Simulation summary

[r²SCAN+U] CuFe2(PO4)3 (space group C2/c, #15): magnetic moment = 0.45 μB per atom
[r2SCAN] HgCr5Se8 (space group C2/m, #12): magnetic moment = 1.00 μB per atom
[r2SCAN] Co4Ga3Ge (space group R3, #146): magnetic moment = 0.40 μB per atom
[r2SCAN] AgCuIrO4 (space group Imma): magnetic moment = 0.14 μB per atom
[r2SCAN] Ni4Ir3Zn (space group C2/m, #12): magnetic moment = 0.42 μB per atom
[r²SCAN+U] NiTi(PO4)2 (space group P2_1/m, #11): magnetic moment = 0.00 μB per atom
[r²SCAN+rVV10] K3RuBr6 (space group P2_1/c, #14): magnetic moment = 0.00 μB per atom
[r²SCAN+rVV10] Tl3UPu2Te6 (space group C2/m, #12): magnetic moment = 0.00 μB per atom